First-principles data

solid Zr(C11H19O2)4 (C11H19O2 has SMILES CC(C)C(=O)C=C([O-])CC(C)(C)C) (molecular crystal, space group C2/c, Z = 2 in the primitive cell, hypothetical structure based on the Hf analogue) was studied in rev-vdW-DF2, where its dens. equals 1.206 g cm⁻³, its length of the unique-axis lattice vector equals 17.296 angstrom and its lowest non-acoustic phonon frequency at the Gamma point equals 24 1/cm.
Within DFT (PBEsol), structurally amorphous Ti30W45N25 (quenched from the melt) (remark: its elements have begun to separate, so it may depend on the cell's size; a learned potential made the glass) is found to have a mass-to-volume ratio m/V of 12.5 g cm⁻³.
tetragonal (P42/nmc) HfO2 with Ho on 18.8% of the cation sites and compensating vacancies on 4.69% of the O sites (stress-free, one quasi-random Hf26Ho6O61 cell) was studied in r2SCAN+rVV10 (remark: the tetragonal cell is distorted, and is tetragonal only on average; nearer to cubic than to tetragonal), where its crystallographic density equals 10.217 g cm⁻³ and its effective phonon frequency of the polar modes equals 245 1/cm.
solid Ni(thd)2(phen) (molecular crystal, P-1, Z = 2 (primitive cell), ordered model of the disordered structure) was studied in rev-vdW-DF2, where its dens. equals 1.254 g cm⁻³.